## EtSH adsorbed on amorphous SiO2 with 4.1 OH per nm², adsorbed as the whole molecule, 0.69 per square nanometre
RPA@PBEsol//r2SCAN+rVV10 results
remark: the same calculation in CCSD(T)-corrected RPA+rSE missed its lab check; one small patch, and a learned potential made the glass; the surface is metastable, as it has a lower form
adsorption energy E_ads (negative = exothermic): -0.55 eV

## XeF₂/fluorinated rutile-TiO₂(110) (F_t 5.2 nm⁻², F_br 5.2 nm⁻²), adsorbed as the whole molecule, 0.87 per square nanometre
r2SCAN+rVV10 results
remark: not checked against measurements; depends on the slab's thickness; the surface is metastable, as it has a lower form
adsorption energy E_ads (negative = exothermic): -0.32 eV

## cyclohexene adsorbed on hydroxylated α-Al2O3(0001), with 15.3 bridging OH per nm², adsorbed as the whole molecule, 0.73 per square nanometre
ωB97M-V//r2SCAN+rVV10 results
remark: not checked against measurements
adsorption energy E_ads (negative = exothermic): -0.61 eV

## PH₃/Si(100)-(2×1)-F (one F bonded to each dimer atom), adsorbed as the whole molecule, 0.85 per square nanometre
HSE06-D3//r2SCAN+rVV10 results
remark: not checked against measurements
adsorption energy E_ads (negative = exothermic): -0.36 eV

## Mo(CH₂CHCH₂)₄/Mo(110) adsorption system
RPBE//rev-vdW-DF2 results
remark: the same calculation in rev-vdW-DF2 missed its lab check
E_ads (negative if bound): -0.26 eV
formation energy (reference species: Mo(s), CH₄(g), H₂(g)): 15.25 eV

## SiH2I2 adsorbed on bare Co(0001), coverage 1.19 per nm², intact
vdW-DF2 results
remark: the same calculation in r2SCAN+rVV10 missed its lab check; at best metastable, as a reacted form is lower in r2SCAN+rVV10
adsorption energy E_ads (negative = exothermic): -0.52 eV

## SiMe3(NMe2) adsorbed on β-Si3N4(0001) with 6.0 F and 6.0 NH per nm², adsorbed as the whole molecule, 0.67 per square nanometre
r2SCAN+rVV10 results
remark: not checked against measurements
adsorption energy E_ads (negative = exothermic): -0.52 eV

## H₂O₂/m-HfO₂(-111) (clean surface), adsorbed as the whole molecule, 0.76 per square nanometre
RPBE-D3//r2SCAN+rVV10 results
remark: at best metastable, as a reacted form is lower in r2SCAN+rVV10
adsorption energy E_ads (negative = exothermic): -1.16 eV

## Rh(CH2CHCH2)3 adsorbed on Rh(111) precovered with 5.1 O per nm², 1.57 nm² cell
RPBE//rev-vdW-DF2 results
remark: the same calculation in rev-vdW-DF2 missed its lab check on clean surfaces
E_ads (negative if bound): 0.23 eV

## CF₄ on an AlN(0001) slab with NH₂ on three out of four top Al atoms and NH₃ on the others, adsorbed as the whole molecule, 1.00 per square nanometre
RPBE-D3//r2SCAN+rVV10 results
remark: not checked against measurements; the slab has an unscreened polarization field
adsorption energy E_ads (negative = exothermic): -0.13 eV

## AlMe2(OiPr) adsorbed on Si0.5Ge0.5(100), with OH on each dimer's Si and H on its Ge, on alternate sides of the row, adsorbed as the whole molecule, 0.82 per square nanometre
HSE06-D3//r2SCAN+rVV10 results
remark: not checked against measurements; one random arrangement of the alloy; counts from the monomer, though the vapour can be largely dimers; at best metastable, as a reacted form is lower in r2SCAN+rVV10
adsorption energy E_ads (negative = exothermic): -1.57 eV

## atomic F adsorbed on TiN(111), with a full layer of O in the places of the next N, and H on one O in three, coverage 1.08 per nm²
vdW-DF2 results
remark: not checked against measurements; an idealized termination; a bond of the surface opens
adsorption energy E_ads (negative = exothermic): -4.97 eV
adsorption energy per half F₂ molecule consumed, free F₂ as reference: -4.06 eV

## BH₂OC(CH₃)(CHC(CH₃)(O))(ads) on Ru(10-15)
rev-vdW-DF2 results
remark: this method missed its lab check
E_ads (negative if bound): -3.12 eV
formation energy referenced to gas-phase BH₃, H₂O, CH₄ and H₂: 0.43 eV

## SiMe3(NEt2) adsorbed on W(110), with half a layer of O in threefold hollows (2×1), adsorbed as the whole molecule, 0.88 per square nanometre
r2SCAN+rVV10 results
remark: not checked against measurements
adsorption energy E_ads (negative = exothermic): -0.95 eV